Calculated properties

hexagonal Cu4SeTe3 [No. 187]
functional: AM05
calculated band gap: 0.00 eV

trigonal WMoS2Te2 [No. 156], +4.5% biaxial strain in (0001), no Poisson relaxation
functional: PBE+D3(BJ)
remark: doubtful: the gap is so narrow that the bands may be crossed or inverted
calculated band gap: 0.10 eV

cubic SrCl2, strained +0.75% in shear between [110] and [001]
functional: HSE06@PBE
calculated band gap: 6.47 eV
measured: unstrained SrCl2 (Fm-3m): band gap 7.5 eV

monoclinic In8Te2Se3S3 [No. 8]
functional: HSE06@PBE
calculated band gap: 1.00 eV

tetragonal WS3 [No. 140], 3 GPa
functional: hybrid DFT (HSE06)
calculated band gap: 0.00 eV

tetragonal HfO2, -1.6% [100] uniaxial strain
functional: B3LYP
calculated band gap: 6.60 eV
measured: unstrained HfO2 (phase not stated): band gap 5.68 eV

rutile TiO2
functional: AM05
calculated band gap: 1.81 eV
measured: band gap 3.0 eV (rutile, direct)

trigonal Ti4SSe7 [No. 156], same cell size and shape as Mo4SSe7
functional: rev-vdW-DF2
calculated band gap: 0.00 eV

orthorhombic ZrSi3O8 [No. 65], same cell size and shape as GeSi3O8
functional: PBE+U
calculated band gap: 3.19 eV

tetragonal As2S2Te [No. 109]
functional: WC
calculated band gap: 0.15 eV

h-BN-type MgO, +2.25% [0001] uniaxial strain
functional: GW (G0W0@PBE)
calculated band gap: 5.33 eV
measured: unstrained MgO (Fm-3m): band gap 7.8 eV (direct)

EuMg2Sb2 [P-3m1], on the lattice of CaMg2Sb2
functional: DFT (PBE)
calculated band gap: 0.00 eV